Calculated properties

With r²SCAN, we obtain for rhombohedral PbTa3P6O24 (R3, #146) an other spins edge below the valence band top of 1.86 eV and an other spins edge above the conduction band bottom of 1.95 eV.
Calculations on tetragonal Rb4CrBr6 (rubidium chromium bromide) (P4/mnc, #128) with r²SCAN+U+rVV10 yield an other spins edge below the valence band top of 1.71 eV and an other spins edge above the conduction band bottom of 2.01 eV.
Calculations on trigonal Ba3Fe2TiO9 (barium iron titanium oxide) (P-3m1, #164) with r²SCAN+U yield an other spins edge below the valence band top of 0.23 eV and an other spins edge above the conduction band bottom of 0.71 eV.
Calculations on rhombohedral CoCr2TiO6 (cobalt chromium titanium oxide) (R3, #146) with r²SCAN+U yield an other spins edge below the valence band top of 0.54 eV and an other spins edge above the conduction band bottom of 0.03 eV.
With r²SCAN+U, we obtain for orthorhombic CrSc2SbO8 (Cmmm, #65) an other spins edge below the valence band top of 0.11 eV and an other spins edge above the conduction band bottom of 1.24 eV.
With r²SCAN+U, we obtain for Cr2P3TeO12 (Cc) an other spins edge below the valence band top of 0.71 eV and an other spins edge above the conduction band bottom of 0.06 eV.
With r²SCAN, we obtain for rhombohedral Na4PaU3N8 (sodium protactinium uranium nitride) (R-3m, #166) an other spins edge below the valence band top of 0.17 eV and an other spins edge above the conduction band bottom of 0.17 eV.
Calculations on monoclinic thallium nickelate (P2_1/c, #14) with r²SCAN+U yield an other spins edge below the valence band top of 0.58 eV and an other spins edge above the conduction band bottom of 0.49 eV.
Calculations on Na4Ni5(PO4)2(P2O7)2 (P21/c) with r²SCAN+U yield an other spins edge below the valence band top of 0.19 eV and an other spins edge above the conduction band bottom of 0.00 eV.
With r²SCAN+U, we obtain for triclinic Fe3VSb2P6O24 (P1, #1) an other spins edge below the valence band top of 1.52 eV and an other spins edge above the conduction band bottom of 0.03 eV.
With r²SCAN+U+rVV10, we obtain for orthorhombic Co2MnO6 (cobalt manganese oxide) (Cmce, #64) an other spins edge below the valence band top of 0.09 eV and an other spins edge above the conduction band bottom of 0.22 eV.
Calculations on rhombohedral Cs2Ni3VF12 (cesium nickel vanadium fluoride) (R-3m, #166) with r²SCAN+U yield an other spins edge below the valence band top of 0.21 eV and an other spins edge above the conduction band bottom of 0.76 eV.